First-principles data

At the DFT-HSE06 level, oxygen vacancy with incorporated nitrogen near the interface between amorphous HfO2 and the amorphous In3GaZn2O8 beneath it (within non-crystalline In3GaZn2O8, 0.5 Å from interface no. 1) (remark: one site in one model; a metastable level; the glass itself may hold the carrier; the passivant doesn't stay bonded at the defect; the defect moves or rebonds away from this site; includes a wider rearrangement of the stack; its depth differs with its charge; this method missed its lab check) shows a (+4/+3) charge transition level above the a-In3GaZn2O8 VBM of 1.47 eV.
At the DFT-r2SCAN level, O interstitial near the amorphous Al2O3/amorphous In3GaZn2O8 interface (depth 2.9 Å in a-Al2O3 from interface 2, q = +2: 2 Al and 1 In neighbours, q = -2: 2 Al and 1 Zn neighbours) (remark: one site in one model; a metastable level in HSE06; the glass itself may hold the carrier; includes a wider rearrangement of the stack; not converged with the cell's size; its depth differs with its charge; the same calculation in HSE06 missed its lab check) shows a (-1/-2) charge transition level above the a-In3GaZn2O8 VBM of 0.18 eV.